Computed values

When monoclinic TaNb₃In (C2/m) is calculated with DFT-r2SCAN, the NN Nb–Nb separation is 2.73 Å, the dNN(Ta–Nb) is 2.74 Å and the NN In–In separation is 2.88 Å.
We ran DFT-r2SCAN on tetragonal Ta₂Nb₂Pd (I4/mmm) and found that its average Bader volume per Ta atom is 17.1 Å3, its average Bader volume per Nb atom is 16.7 Å3 and its average Bader volume per Pd atom is 19.4 Å3.
We ran DFT-r2SCAN on tetragonal SrYMgIn (P4mm) and found that its reflectance at a wavelength of 450 nm is 54 %, its reflectance at a wavelength of 550 nm is 55 %, its reflectance at a wavelength of 633 nm is 58 % and its reflectance at a wavelength of 650 nm is 58 %.
We ran r2SCAN shifted to the HSE06 gap on trigonal GdHoCu₂O₄ (P3̄m1) (remark: 4f levels left out) and found that its direct absorption edge (α = 1 μm⁻¹) is 4.03 eV, its calculated absorption onset relative to the band gap is 0.10 eV, its direct absorption edge (α = 10 μm⁻¹) is 4.06 eV, its absorption coefficient at 589 nm from direct transitions is 0.00 per μm and its ideal solar conversion efficiency of a 0.5 micron thick PV cell without phonon-assisted absorption is 0.0 %.
When SrMnAl4 (Pmma) is calculated with DFT-r2SCAN, the strontium electric field gradient (Vzz) is 1.69 ×10²¹ V/m², the EFG asymmetry parameter η at the Sr site is 0.59, the Sr quadrupolar coupling constant CQ (absolute value) is 12.5 MHz, the highest pure quadrupole resonance frequency of strontium is 2.02 MHz, the manganese electric field gradient (Vzz) is 2.28 ×10²¹ V/m² and the EFG asymmetry parameter η at the Mn site is 0.94.
When AgPuTeSe (C2/m) is calculated with r2SCAN+rVV10 shifted to the HSE06 gap, the a-axis refractive index at 589 nm is 3.18, the n(589 nm, E ⊥ ab) is 3.24 and the refractive index for 589 nm light polarised parallel to the b-axis is 3.52.
When tetragonal Y₂RuIn (P4/mmm) is calculated with DFT-r2SCAN, the interband part of Im ε(ω) at a photon energy of 0.5 eV is 26, the interband part of Im ε(ω) at a photon energy of 0.75 eV is 22, the interband part of Im ε(ω) at a photon energy of 1 eV is 23, the interband part of Im ε(ω) at a photon energy of 1.25 eV is 27, the interband part of Im ε(ω) at a photon energy of 1.5 eV is 25 and the interband part of Im ε(ω) at a photon energy of 2 eV is 18.
When Zr3WMn8 (P1) is calculated with DFT-r2SCAN, the average Bader volume per Zr atom is 15.0 Å3, the average Bader volume per W atom is 21.9 Å3 and the average Bader volume per Mn atom is 15.2 Å3.
When tetragonal YRu₂SiP (I4mm) is calculated with DFT-r2SCAN, the reflectance at a wavelength of 450 nm is 38 %, the reflectance at a wavelength of 550 nm is 44 %, the reflectance at a wavelength of 633 nm is 44 % and the reflectance at a wavelength of 650 nm is 45 %.
When triclinic CrO(PO₄) (P1̄) is calculated with r2SCAN+U+rVV10, the in-plane mh* is 3.2 m0, the m*_DOS,h is 3.6 m0, the valence-band effective DOS at 300 K is 1.7e+20 cm^-3, the VB1–VB2 splitting in the spin channel of the VBM is 0.00 eV and the magnitude of the VBM offset between spin channels is 0.54 eV.
When orthorhombic TlCuPu₂Se₄ (Cmcm) is calculated with r2SCAN+rVV10, the VB1–VB2 splitting in the spin channel of the VBM is 0.00 eV.
We ran r2SCAN+rVV10 on trigonal Ta₃SeIBr₆ (P3m1) and found that its iodine electric field gradient (Vzz) is -8.91 ×10²¹ V/m², its EFG asymmetry parameter η at the I site is 0.00, its I quadrupolar coupling constant CQ (absolute value) is 148 MHz and its highest pure quadrupole resonance frequency of iodine is 44.5 MHz.
We ran DFT-r2SCAN on orthorhombic Cu₄Au₁₁Zn₉ (Cmmm) and found that its copper electric field gradient (Vzz) is 1.82 ×10²¹ V/m², its EFG asymmetry parameter η at the Cu site is 0.99, its Cu quadrupolar coupling constant CQ (absolute value) is 9.70 MHz and its highest pure quadrupole resonance frequency of copper is 5.59 MHz.
We ran r2SCAN+rVV10 on trigonal CsAgHfCl₆ (P3̄1c) and found that its cesium electric field gradient (Vzz) is -5.29 ×10²¹ V/m², its EFG asymmetry parameter η at the Cs site is 0.00, its Cs quadrupolar coupling constant CQ (absolute value) is 0.439 MHz, its highest pure quadrupole resonance frequency of cesium is 0.094 MHz, its silver electric field gradient (Vzz) is 1.69 ×10²¹ V/m² and its EFG asymmetry parameter η at the Ag site is 0.00.
We ran DFT-r2SCAN on MgPd14As (Amm2) and found that its magnesium electric field gradient (Vzz) is -1.03 ×10²¹ V/m², its EFG asymmetry parameter η at the Mg site is 0.96, its Mg quadrupolar coupling constant CQ (absolute value) is 4.94 MHz, its highest pure quadrupole resonance frequency of magnesium is 1.31 MHz, its arsenic electric field gradient (Vzz) is 5.24 ×10²¹ V/m² and its EFG asymmetry parameter η at the As site is 0.45.
When Ca5Cr3O13 (P1) is calculated with r2SCAN+U, the linear pressure coefficient of Eg is -8.0 meV/GPa, the calculated ∂Eg/∂(ln V) is 0.55 eV, the calculated dE_g^dir/d ln V is 0.14 eV, the d ln M/d ln V is 0.03 and the bulk modulus under hydrostatic loading is 68.7 GPa.
We ran r2SCAN+rVV10 shifted to the HSE06 gap on triclinic tungsten(VI) nitride chloride (P1̄) and found that its n∞ is 2.21, its ε_inf is 4.86, its optical constant n at 589 nm is 2.39, its long-wavelength Δn is 0.066, its birefringence at a wavelength of 589 nm is 0.086 and its νd is 6.8.
We ran r2SCAN+rVV10 shifted to the HSE06 gap on triclinic C₇H₅NdO₇S (P1̄) (remark: 4f levels left out) and found that its direct absorption edge (α = 1 μm⁻¹) is 4.41 eV, its calculated absorption onset relative to the band gap is 0.02 eV, its direct absorption edge (α = 10 μm⁻¹) is 4.46 eV, its absorption coefficient at 589 nm from direct transitions is 0.00 per μm and its ideal solar conversion efficiency of a 0.5 micron thick PV cell without phonon-assisted absorption is 0.0 %.
We ran DFT-r2SCAN on monoclinic Ni₈RhIr₂ (C2/m) and found that its mean Bader charge on nickel atoms is 0.14 e, its mean Bader charge on rhodium atoms is -0.31 e and its mean Bader charge on iridium atoms is -0.41 e.
When tetragonal BaIr₂BP (I4mm) is calculated with DFT-r2SCAN, the intraband plasma frequency is 2.76 eV, the rms Fermi velocity ⟨v_F²⟩^(1/2) is 4.87 ×10⁵ m/s, the interconnect figure of merit ρλ is 32.2 ×10⁻¹⁶ Ω m², the ħω_p,min is 2.67 eV, the ħω_p (max) is 2.93 eV and the resistivity scaling figure of merit ρλ for the best axis is 28.2 ×10⁻¹⁶ Ω m².
When rhombohedral LiAgPd₂F₆ (R3) is calculated with r2SCAN shifted to the HSE06 gap, the refractive index for 589 nm light polarised normal to the c axis is 1.90 and the refractive index at 589 nm for light polarized along c is 1.94.
When Tm6Ni2Sn (Immm) is calculated with DFT-r2SCAN, the intraband plasma frequency is 1.58 eV, the rms Fermi velocity ⟨v_F²⟩^(1/2) is 1.77 ×10⁵ m/s, the interconnect figure of merit ρλ is 38.5 ×10⁻¹⁶ Ω m², the ħω_p,min is 1.53 eV, the ħω_p (max) is 1.62 eV and the resistivity scaling figure of merit ρλ for the best axis is 35.3 ×10⁻¹⁶ Ω m².
We ran DFT-r2SCAN on rhombohedral DyNi₃Al₉ (R32) and found that its interband part of Im ε(ω) at a photon energy of 3 eV is 24 and its interband part of Im ε(ω) at a photon energy of 5 eV is 8.5.
When La2PdAu4Ga3 (P-4m2) is calculated with DFT-r2SCAN, the formation energy from the elements is -0.7 eV per atom.